Task: estimate the the RPA on formation and cohesion (on r2SCAN's orbitals) result for beta-magnesium molybdate.
Answer: RPA-calculated E_form -2.38 eV atom⁻¹ and cohesive energy in the random-phase approximation 5.30 eV atom⁻¹
Measurements on it find a formation enthalpy of -329.9 kcal/mol (298 K).

Task: estimate the the RPA on formation and cohesion (on r2SCAN's orbitals) result for TiMnSi in Pnma, No. 62 (remark: from hcp Ti and α-Mn).
Answer: RPA-calculated E_form -0.58 eV atom⁻¹

Task: estimate the the RPA on formation and cohesion (on r2SCAN's orbitals) result for Ti2NiB3 in Pmmm, No. 47 (remark: from hcp Ti).
Answer: RPA-calculated E_form -0.87 eV atom⁻¹

Q: What does the RPA on formation and cohesion (on r2SCAN's orbitals) give for CoZn in P4/mmm, No. 123 (remark: from ferromagnetic hcp Co)?
A: The RPA-calculated E_form is 0.04 eV atom⁻¹.

Task: estimate the the RPA on formation and cohesion (on r2SCAN's orbitals) result for SrBeO2 in P3121.
Answer: RPA-calculated E_form -3.01 eV atom⁻¹ and cohesive energy in the random-phase approximation 5.42 eV atom⁻¹

Q: What does the RPA on formation and cohesion (on r2SCAN's orbitals) give for CaSe (calcium selenide) in P63/mmc, No. 194?
A: The RPA-calculated E_form is -2.22 eV atom⁻¹ and the cohesive energy in the random-phase approximation is 4.19 eV atom⁻¹.
Experimentally, CaSe (Fm-3m) has a formation enthalpy of -88 kcal/mol (298 K) and a cohesive energy of 185 kcal/mol (six-coordinate structure).

Task: estimate the the RPA on formation and cohesion (on r2SCAN's orbitals) result for Ru7Si8 in R3, No. 146.
Answer: RPA-calculated E_form -0.51 eV atom⁻¹ and cohesive energy in the random-phase approximation 5.96 eV atom⁻¹

Task: estimate the the RPA on formation and cohesion (on r2SCAN's orbitals) result for CaAl2SiC3 in Pnma.
Answer: RPA-calculated E_form -0.24 eV atom⁻¹ and cohesive energy in the random-phase approximation 5.07 eV atom⁻¹